Calculated properties

r2SCAN gives a-La-Te-O (cation ratio La:Te = 17:83) (remark: a learned potential made the glass) a total dielectric constant (electronic + ionic) of 22.1.
r2SCAN predicts that a-HfAlON (33.7 at.% Hf, 4.6 at.% Al, 36.4 at.% O and 25.3 at.% N) (remark: a learned potential made the glass) has a total dielectric constant (electronic + ionic) of 22.7.
r2SCAN gives amorphous Nb44Te56 oxide (remark: a learned potential made the glass) a total dielectric constant (electronic + ionic) of 28.4.
r2SCAN gives a-Se-As-Ge (26 at.% As and 18 at.% Ge, balance Se) (remark: a learned potential made the glass) a total dielectric constant (electronic + ionic) of 11.8.
r2SCAN predicts that amorphous Si58K24B18 oxide (remark: a learned potential made the glass) has a total dielectric constant (electronic + ionic) of 5.07.
r2SCAN predicts that a-SiBON (21.5 at.% Si, 14.9 at.% B, 59.7 at.% O and 3.8 at.% N) (remark: a learned potential made the glass) has a total dielectric constant (electronic + ionic) of 3.80.
r2SCAN gives a-Se-Sb-Ge (23 at.% Sb and 15 at.% Ge, balance Se) (remark: a learned potential made the glass) a total dielectric constant (electronic + ionic) of 16.2.
r2SCAN gives a-SiB₀.₈₉₇C₀.₇₂₄N₀.₈₂₈ (mass density 2.525 g cm⁻³) (remark: a learned potential made the glass) a total dielectric constant (electronic + ionic) of 10.5.
r2SCAN predicts that amorphous H40Si30N20O10 at 2.102 g/cm³ (remark: a learned potential made the glass) has a total dielectric constant (electronic + ionic) of 5.22.
r2SCAN predicts that a-SiZrBaON (28.4 at.% Si, 6.8 at.% Zr, 4.8 at.% Ba, 30 at.% O and 30 at.% N) (remark: a learned potential made the glass) has a total dielectric constant (electronic + ionic) of 10.8.
r2SCAN gives a-Si₀.₃₈₇C₀.₄₃₅N₀.₁₇₇:H (38 at.% H, mass density 2.478 g cm⁻³) (remark: a learned potential made the glass) a total dielectric constant (electronic + ionic) of 7.44.
r2SCAN gives amorphous titanium lanthanum hafnium oxide (Ti₀.₅La₀.₃Hf₀.₂O₁.₈₅) (remark: a learned potential made the glass) a total dielectric constant (electronic + ionic) of 26.7.
r2SCAN predicts that a-SiAlBON (18 at.% Si, 14 at.% Al, 8 at.% B, 42 at.% O and 18 at.% N) (remark: a learned potential made the glass) has a total dielectric constant (electronic + ionic) of 6.48.
r2SCAN predicts that amorphous zirconium titanium niobium oxide (Zr₀.₅Ti₀.₃₅Nb₀.₁₅O₂.₀₇₅) (remark: a learned potential made the glass) has a total dielectric constant (electronic + ionic) of 25.0.
r2SCAN gives a-Se-Ge-Sb (15 at.% Ge and 15 at.% Sb, balance Se) (remark: a learned potential made the glass) a total dielectric constant (electronic + ionic) of 13.3.
r2SCAN gives amorphous zirconium niobium oxide (Zr₀.₆₁Nb₀.₃₉O₂.₁₉₅) (remark: a learned potential made the glass) a total dielectric constant (electronic + ionic) of 23.9.